Simulation summary

PbCl3 [Pmmn, #59]; r2SCAN+rVV10; unscreened Drude ħω_p: 3.74 eV; unscreened plasma energy (minimum over polarisation directions): 0.03 eV; lowest plasmon energy: 3.09 eV; interband absorption edge: 4.71 eV; width Δ(ħω) of the transparency band above the plasmon: 1.62 eV; solar energy absorption of an opaque layer: 63 %
Cu8Ni4Sc [I4/mmm, #139]; r²SCAN; unscreened Drude ħω_p: 4.03 eV; plasmonic figure of merit −ε′/ε″ at 633 nm: 0.25; solar energy absorption of an opaque layer: 34 %; luminous transmittance T_lum for a 10 nm thin film: 21 %; width of the hyperbolic region: 0.00 eV; average interband ε₂ between 800 and 2500 nm: 45
NiBaGe [P213, #198]; r²SCAN; unscreened Drude ħω_p: 2.15 eV; lowest plasmon energy: 11.36 eV; solar energy absorption of an opaque layer: 49 %; luminous transmittance T_lum for a 10 nm thin film: 26 %; average interband ε₂ between 800 and 2500 nm: 25
In2Pd4YSr [P-6m2, #187]; r²SCAN; unscreened Drude ħω_p: 5.22 eV; unscreened plasma energy (minimum over polarisation directions): 3.36 eV; lowest plasmon energy: 10.03 eV; plasmonic figure of merit −ε′/ε″ at 633 nm: 0.51; solar energy absorption of an opaque layer: 35 %; luminous transmittance T_lum for a 10 nm thin film: 45 %
AuSrGe3 [I4mm, #107]; r²SCAN; unscreened Drude ħω_p: 5.09 eV; unscreened plasma energy (minimum over polarisation directions): 2.43 eV; lowest plasmon energy: 13.37 eV; solar energy absorption of an opaque layer: 41 %; luminous transmittance T_lum for a 10 nm thin film: 23 %; width of the hyperbolic region: 0.00 eV
GaNi6Hf [P4/mmm, #123]; r²SCAN; unscreened Drude ħω_p: 3.04 eV; lowest plasmon energy: 13.07 eV; plasmonic figure of merit −ε′/ε″ at 633 nm: 0.23; solar energy absorption of an opaque layer: 39 %; luminous transmittance T_lum for a 10 nm thin film: 17 %; width of the hyperbolic region: 0.00 eV
Pt3Y2Ge [R-3m, #166]; r²SCAN; unscreened Drude ħω_p: 4.66 eV; unscreened plasma energy (minimum over polarisation directions): 3.54 eV; lowest plasmon energy: 13.43 eV; plasmonic figure of merit −ε′/ε″ at 633 nm: 0.11; solar energy absorption of an opaque layer: 39 %; luminous transmittance T_lum for a 10 nm thin film: 28 %
Zn3Mg8Ba3 [Immm, #71]; r²SCAN; unscreened Drude ħω_p: 3.14 eV; unscreened plasma energy (minimum over polarisation directions): 3.02 eV; lowest plasmon energy: 9.54 eV; plasmonic figure of merit −ε′/ε″ at 633 nm: 0.77; solar energy absorption of an opaque layer: 32 %; luminous transmittance T_lum for a 10 nm thin film: 33 %
AlOs2V2 [I4/mmm, #139]; r²SCAN; unscreened Drude ħω_p: 4.00 eV; unscreened plasma energy (minimum over polarisation directions): 2.15 eV; solar energy absorption of an opaque layer: 46 %; luminous transmittance T_lum for a 10 nm thin film: 11 %; width of the hyperbolic region: 0.23 eV; average interband ε₂ between 800 and 2500 nm: 13
PtPd6W [Amm2, #38]; r²SCAN; unscreened Drude ħω_p: 3.09 eV; unscreened plasma energy (minimum over polarisation directions): 2.46 eV; lowest plasmon energy: 23.84 eV; plasmonic figure of merit −ε′/ε″ at 633 nm: 0.13; solar energy absorption of an opaque layer: 32 %; luminous transmittance T_lum for a 10 nm thin film: 14 %
BiAgPd2 [Fm-3m, #225]; r²SCAN; unscreened Drude ħω_p: 5.93 eV; lowest plasmon energy: 11.37 eV; solar energy absorption of an opaque layer: 41 %; luminous transmittance T_lum for a 10 nm thin film: 32 %; average interband ε₂ between 800 and 2500 nm: 24
ordered NiTe0.5Se0.5 [Cm, #8]; r²SCAN; unscreened Drude ħω_p: 3.20 eV; unscreened plasma energy (minimum over polarisation directions): 1.83 eV; lowest plasmon energy: 17.95 eV; plasmonic figure of merit −ε′/ε″ at 633 nm: 0.78; solar energy absorption of an opaque layer: 36 %; luminous transmittance T_lum for a 10 nm thin film: 41 %